Computed values

We ran r²SCAN on SrCa3Cu (space group #221) (on the lattice of SrCa3Pt) and found that its electrical resistivity at 300 K is 22.2 μΩ·cm.

When TiPd2In (space group P4/mmm) is calculated with GGA-PBEsol, the electrical resistivity at 300 K is 43.3 μΩ·cm.

When Ca2RhNiGe2 (space group #115) is calculated with GGA-PBEsol, the electrical resistivity at 300 K is 50.0 μΩ·cm.

When unstrained CoSi2 (Fm-3m) is measured, the resistivity is 15 μΩ cm (single crystal, 298 K, high residual resistivity from defects). When fluorite-type CoSi2 (-3% uniaxial strain along [111], other dimensions held) is calculated with r²SCAN, the electrical resistivity at 300 K is 8.4 μΩ·cm.

We ran r²SCAN on ordered W0.5Mo0.5Rh (space group #139) and found that its electrical resistivity at 300 K is 7.0 μΩ·cm.

When BaZnSn (space group #194) is calculated with r²SCAN (remark: doubtful), the electrical resistivity at 300 K is 76.5 μΩ·cm.

When Mg2PdAg (space group #225) is calculated with GGA-PBEsol, the electrical resistivity at 300 K is 4.2 μΩ·cm.

We ran GGA-PBEsol on HfAg5 (space group P-62m) and found that its electrical resistivity at 300 K is 20.0 μΩ·cm.

We ran r²SCAN on Y3C (space group R-3c) (on the lattice of Y3O) (remark: doubtful) and found that its electrical resistivity at 300 K is 247.1 μΩ·cm.

We ran GGA-PBEsol on Y3PtAl3Si2 (space group #189) and found that its electrical resistivity at 300 K is 50.7 μΩ·cm.

When Rh7Ga (space group #225) is calculated with GGA-PBEsol, the electrical resistivity at 300 K is 7.8 μΩ·cm.

When Ti6GaC (space group #148) is calculated with GGA-PBEsol (remark: doubtful), the electrical resistivity at 300 K is 127.0 μΩ·cm.

We ran r²SCAN on TiAu5 (space group #189) (on the lattice of ScAu5) and found that its electrical resistivity at 300 K is 38.8 μΩ·cm.

We ran r²SCAN on Ta6CN5 (space group #162) and found that its electrical resistivity at 300 K is 28.4 μΩ·cm.

When Sc4Ga2CN (space group P-3m1) is calculated with GGA-PBEsol, the electrical resistivity at 300 K is 92.6 μΩ·cm.

When Sc4BSe3 (space group #65) is calculated with GGA-PBEsol, the electrical resistivity at 300 K is 24.0 μΩ·cm.

We ran GGA-PBEsol on Mg4AuAl (space group I422) and found that its electrical resistivity at 300 K is 9.7 μΩ·cm.

We ran GGA-PBEsol on ZrW2N3 (space group #155) and found that its electrical resistivity at 300 K is 34.7 μΩ·cm.

We ran GGA-PBEsol on HfNi5Al4 (space group #123) and found that its electrical resistivity at 300 K is 12.2 μΩ·cm.

We ran r²SCAN on TaCu2 (space group #191) and found that its electrical resistivity at 300 K is 12.3 μΩ·cm.

As measured, LaGe (Pnma) has a resistivity of 67 μΩ cm (298 K). We ran r²SCAN on LaGe (space group #62) and found that its electrical resistivity at 300 K is 81.8 μΩ·cm.

When TaIr (space group Pnma) is calculated with GGA-PBEsol, the electrical resistivity at 300 K is 51.2 μΩ·cm.

When CaCu2Zn3 (space group #191) is calculated with r²SCAN, the electrical resistivity at 300 K is 9.2 μΩ·cm.

When TiZrC (space group P3m1) is calculated with GGA-PBEsol, the electrical resistivity at 300 K is 26.4 μΩ·cm.

We ran GGA-PBEsol on SrZn2PtGe (space group #107) (on the lattice of SrMg2PtGe) and found that its electrical resistivity at 300 K is 29.5 μΩ·cm.

We ran GGA-PBEsol on LaPdP (space group #187) and found that its electrical resistivity at 300 K is 53.5 μΩ·cm.

When YScGe (space group #129) is calculated with r²SCAN, the electrical resistivity at 300 K is 73.6 μΩ·cm.

We ran GGA-PBEsol on MgTiIrPt (space group #119) and found that its electrical resistivity at 300 K is 10.3 μΩ·cm.

When PdAu2In (space group #123) is calculated with r²SCAN, the electrical resistivity at 300 K is 13.3 μΩ·cm.

When Zr6Ga2P (space group #189) is calculated with GGA-PBEsol, the electrical resistivity at 300 K is 69.1 μΩ·cm.

We ran GGA-PBEsol on BaSn3Pd (space group #107) and found that its electrical resistivity at 300 K is 18.8 μΩ·cm.

We ran GGA-PBEsol on Sr2IrPtN2 (space group #47) and found that its electrical resistivity at 300 K is 4.1 μΩ·cm.